Y₂BiSbO₈ [Cmmm] | GGA-PBEsol | electron band mass: 0.28 m_e
Cs2LiSb [Cmcm] | GGA-PBEsol | electron band mass: 0.19 m_e
K₂SeSO₈ [P1] | mBJ (remark: doubtful) | electron band mass: 6.05 m_e
Bi₂Ge₂O₇ [C2/m] | r²SCAN | electron band mass: 0.51 m_e
La₂Y₃SbO₈I₂ [I4mm] | r²SCAN | electron band mass: 0.83 m_e
InTe (indium telluride) [R3̄m] | optB86b-vdW (remark: doubtful: the gap is so narrow that the bands may be inverted) | electron band mass: 0.05 m_e [observed: InTe (tetragonal, I4/mcm): electron mass 0.09 m_e]
TiSi₃C₄ [Cm] | r²SCAN+D3(BJ)-ATM (remark: doubtful) | electron band mass: 0.71 m_e
MgAg₂SiTe₄ [I4̄2m] | TASK (remark: doubtful) | electron band mass: 0.24 m_e
SrCaZnAs₂ (strontium calcium zinc arsenide) [Cmc2₁] | GGA-PBEsol | electron band mass: 0.29 m_e
MgY₂HfO₆ (magnesium yttrium hafnium oxide) [P2₁/c] | MS0 | electron band mass: 1.22 m_e
In3AlP2As2 [Cmm2] | GGA-PBEsol | electron band mass: 0.06 m_e
Mg₂CdZn₂Te₅ (magnesium cadmium zinc telluride) [I4̄m2] | LDA | electron band mass: 0.10 m_e